Calculations on P21/c ZrO2 co-doped with 6.25% Al and 3.12% Ge on the cation sublattice, charge-compensated by vacancies on 1.56% of O sites (stress-free, Zr29Al2GeO63 SQS supercell, one configuration) with r²SCAN+rVV10 (remark: not checked against measurements) yield a direction-averaged optical permittivity of 4.74. With PBEsol, we obtain for tetragonal (P42/nmc) ZrO2 co-doped with Gd on 6.25% and Ga on 6.25% of the cation sites, with compensating vacancies on 3.12% of the O sites (stress-free, Zr28Gd2Ga2O62 SQS supercell, one configuration) (remark: not checked against measurements) a direction-averaged optical permittivity of 5.42. With LDA, we obtain for gallium and niobium co-doped tetragonal-phase ZrO2 (P42/nmc), at 12.5% and 12.5% of cation sites, respectively (stress-free, Zr24Ga4Nb4O64 SQS supercell, one configuration) (remark: not checked against measurements; the tetragonal cell is distorted, and is tetragonal only on average; the cell is held, and may deform if free) a direction-averaged optical permittivity of 5.62. With LDA, we obtain for In-doped, O-deficient tetragonal HfO2 (P42/nmc) with In on 6.25% of cation sites and compensating vacancies on 1.56% of O sites (epitaxially strained to the (111) plane of the polar phase at -2% biaxial strain, in its own lowest-energy orientation, single Hf30In2O63 SQS) (remark: not checked against measurements; the tetragonal cell is distorted, and is tetragonal only on average) a direction-averaged optical permittivity of 5.01. Calculations on titanium-doped tetragonal-phase Hf0.5Zr0.5O2 (P42/nmc), doping level 6.25% of cation sites (epitaxially strained to the (111) plane of the polar phase at -3% biaxial strain, in its own lowest-energy orientation, single Hf15Zr15Ti2O64 SQS) with LDA (remark: not checked against measurements; the tetragonal cell is distorted, and is tetragonal only on average) yield a direction-averaged optical permittivity of 5.32. With r2SCAN, we obtain for Al-doped, O-deficient tetragonal HfO2 (P42/nmc) with Al on 12.5% of cation sites and compensating vacancies on 3.12% of O sites (epitaxially strained to the (111) plane of the polar phase at -2% biaxial strain, in its own lowest-energy orientation, single Hf28Al4O62 SQS) (remark: not checked against measurements; the tetragonal cell is distorted, and is tetragonal only on average) a direction-averaged optical permittivity of 4.46. Calculations on monoclinic (P21/c) ZrO2 with Mg on 9.38% of the cation sites and compensating vacancies on 4.69% of the O sites (stress-free, one quasi-random Zr29Mg3O61 cell) with PBEsol (remark: not checked against measurements) yield a direction-averaged optical permittivity of 5.03. Calculations on polar orthorhombic (Pca21) ZrO2 with S on 3.12% of the anion sites (Zr32O62S2 cell at its equilibrium lattice parameters) with r2SCAN (remark: not checked against measurements) yield a direction-averaged optical permittivity of 5.27. Calculations on silicon-doped tetragonal-phase HfO2 (P42/nmc), doping level 3.12% of cation sites (stress-free, Hf31SiO64 SQS supercell, one configuration) with HSE06 (remark: not checked against measurements; the tetragonal cell is distorted, and is tetragonal only on average; the cell is held, and may deform if free) yield a direction-averaged optical permittivity of 4.36. Calculations on gallium and tantalum co-doped ZrO2, monoclinic P21/c polymorph, 12.5% and 12.5% of cation sites respectively (stress-free, Zr24Ga4Ta4O64 SQS supercell, one configuration) with PBEsol (remark: not checked against measurements) yield a direction-averaged optical permittivity of 5.35. Calculations on P21/c ZrO2 co-doped with 6.25% Y and 3.12% Ce on the cation sublattice, charge-compensated by vacancies on 1.56% of O sites (stress-free, Zr29Y2CeO63 SQS supercell, one configuration) with LDA (remark: not checked against measurements) yield a direction-averaged optical permittivity of 5.30. Calculations on Y-doped, O-deficient tetragonal ZrO2 (P42/nmc) with Y on 6.25% of cation sites and compensating vacancies on 1.56% of O sites (epitaxially strained to the (111) plane of the polar phase at -1% biaxial strain, in its own lowest-energy orientation, single Zr30Y2O63 SQS) with PBEsol (remark: not checked against measurements) yield a direction-averaged optical permittivity of 5.50. Calculations on Lu-doped polar orthorhombic ZrO2 (Pca2₁) with Lu on 6.25% of cation sites and charge-compensating vacancies on 1.56% of O sites (stress-free, Zr30Lu2O63 SQS supercell, one configuration) with LDA (remark: not checked against measurements) yield a direction-averaged optical permittivity of 5.41. Calculations on polar orthorhombic (Pca21) Hf0.5Zr0.5O2 with Sc on 6.25% of the cation sites and F on 3.12% of the anion sites (stress-free, one quasi-random Hf15Zr15Sc2O62F2 cell) with HSE06 (remark: not checked against measurements) yield a direction-averaged optical permittivity of 4.47. Calculations on tetragonal (P42/nmc) ZrO2 with Y on 12.5% of the cation sites and compensating vacancies on 3.12% of the O sites, with the dopants filling adjacent cation planes in turn, normal to the polar phase's c axis (stress-free, Zr28Y4O62 cell) with r²SCAN+rVV10 (remark: the tetragonal cell is distorted, and is tetragonal only on average; the cell is held, and may deform if free; the atoms moved further after the cell was relaxed, which leaves some stress) yield a direction-averaged optical permittivity of 4.93. With r²SCAN+rVV10, we obtain for titanium-doped tetragonal-phase ZrO2 (P42/nmc), doping level 12.5% of cation sites (epitaxially strained to the (001) plane of the polar phase at +2% biaxial strain, in its own lowest-energy orientation, single Zr28Ti4O64 SQS) (remark: not checked against measurements; the tetragonal cell is distorted, and is tetragonal only on average) a direction-averaged optical permittivity of 5.12. With r²SCAN+rVV10, we obtain for Sc-doped, O-deficient tetragonal ZrO2 (P42/nmc) with Sc on 6.25% of cation sites and compensating vacancies on 1.56% of O sites (epitaxially strained to the (001) plane of the polar phase at -2% biaxial strain, in its own lowest-energy orientation, single Zr30Sc2O63 SQS) (remark: not checked against measurements) a direction-averaged optical permittivity of 5.08. With LDA, we obtain for aluminum and niobium co-doped tetragonal-phase HfO2 (P42/nmc), at 6.25% and 6.25% of cation sites, respectively (epitaxially strained to the (001) plane of the polar phase at -2% biaxial strain, in its own lowest-energy orientation, single Hf28Al2Nb2O64 SQS) (remark: not checked against measurements; the tetragonal cell is distorted, and is tetragonal only on average) a direction-averaged optical permittivity of 5.14. With r2SCAN, we obtain for Zn-doped, O-deficient tetragonal ZrO2 (P42/nmc) with Zn on 9.38% of cation sites and compensating vacancies on 4.69% of O sites (stress-free, Zr29Zn3O61 SQS supercell, one configuration) (remark: not checked against measurements; the tetragonal cell is distorted, and is tetragonal only on average) a direction-averaged optical permittivity of 4.91. Calculations on tetragonal (P42/nmc) ZrO2 with Y on 6.25% of the cation sites, compensating vacancies on 1.56% of the O sites and uncompensated vacancies on 3.12% of the O sites (stress-free, one quasi-random Zr30Y2O61 cell) with PBEsol (remark: not checked against measurements) yield a direction-averaged optical permittivity of 6.05. With r2SCAN, we obtain for P21/c ZrO2 co-doped with 6.25% Al and 6.25% Y on the cation sublattice, charge-compensated by vacancies on 3.12% of O sites (stress-free, Zr28Al2Y2O62 SQS supercell, one configuration) (remark: not checked against measurements) a direction-averaged optical permittivity of 4.64. With PBEsol, we obtain for Yb-doped, O-deficient tetragonal HfO2 (P42/nmc) with Yb on 18.8% of cation sites and compensating vacancies on 4.69% of O sites (stress-free, Hf26Yb6O61 SQS supercell, one configuration) (remark: not checked against measurements; the tetragonal cell is distorted, and is tetragonal only on average; nearer to cubic than to tetragonal) a direction-averaged optical permittivity of 4.98. With LDA, we obtain for Be-doped, O-deficient tetragonal HfO2 (P42/nmc) with Be on 3.12% of cation sites and compensating vacancies on 1.56% of O sites (epitaxially strained to the (111) plane of the polar phase at +2% biaxial strain, in its own lowest-energy orientation, single Hf31BeO63 SQS) (remark: not checked against measurements; the tetragonal cell is distorted, and is tetragonal only on average) a direction-averaged optical permittivity of 5.05. With r²SCAN+rVV10, we obtain for silicon and cerium co-doped tetragonal-phase ZrO2 (P42/nmc), at 6.25% and 6.25% of cation sites, respectively (stress-free, Zr28Si2Ce2O64 SQS supercell, one configuration) (remark: not checked against measurements; the tetragonal cell is distorted, and is tetragonal only on average; the cell is held, and may deform if free) a direction-averaged optical permittivity of 5.09. With HSE06, we obtain for P21/c Hf0.5Zr0.5O2 co-doped with 12.5% Al and 6.25% Ge on the cation sublattice, charge-compensated by vacancies on 3.12% of O sites (stress-free, Hf13Zr13Al4Ge2O62 SQS supercell, one configuration) (remark: not checked against measurements) a direction-averaged optical permittivity of 4.16. With LDA, we obtain for silicon-doped tetragonal-phase HfO2 (P42/nmc), doping level 6.25% of cation sites (epitaxially strained to the (111) plane of the polar phase at +3% biaxial strain, in its own lowest-energy orientation, single Hf30Si2O64 SQS) (remark: not checked against measurements; the tetragonal cell is distorted, and is tetragonal only on average) a direction-averaged optical permittivity of 5.00. With HSE06, we obtain for polar orthorhombic (Pca21) ZrO2 with Gd on 3.12% of the cation sites and Nb on 3.12% of the cation sites (stress-free, one quasi-random Zr30GdNbO64 cell) (remark: not checked against measurements) a direction-averaged optical permittivity of 4.70. With PBEsol, we obtain for indium and niobium co-doped tetragonal-phase ZrO2 (P42/nmc), at 12.5% and 12.5% of cation sites, respectively (stress-free, Zr24In4Nb4O64 SQS supercell, one configuration) (remark: not checked against measurements) a direction-averaged optical permittivity of 5.63. Calculations on P21/c HfO2 co-doped with 12.5% Y and 6.25% Ti on the cation sublattice, charge-compensated by vacancies on 3.12% of O sites (stress-free, Hf26Y4Ti2O62 SQS supercell, one configuration) with LDA (remark: not checked against measurements) yield a direction-averaged optical permittivity of 4.94. Calculations on tetragonal (P42/nmc) ZrO2 with La on 12.5% of the cation sites and compensating vacancies on 3.12% of the O sites (clamped to the polar phase's (111) plane at 0% biaxial strain, in its own lowest orientation, one quasi-random Zr28La4O62 cell) with PBEsol (remark: not checked against measurements; the tetragonal cell is distorted, and is tetragonal only on average) yield a direction-averaged optical permittivity of 5.46. With r2SCAN, we obtain for O-deficient, Mn-doped monoclinic ZrO2 (P21/c), 9.38% of cation sites holding Mn and 4.69% of O sites empty for charge neutrality (stress-free, Zr29Mn3O61 SQS supercell, one configuration) (remark: not checked against measurements) a direction-averaged optical permittivity of 4.78. With r²SCAN+rVV10, we obtain for zinc and tungsten co-doped tetragonal-phase ZrO2 (P42/nmc), at 3.12% and 3.12% of cation sites, respectively (stress-free, Zr30ZnWO64 SQS supercell, one configuration) (remark: not checked against measurements) a direction-averaged optical permittivity of 5.10.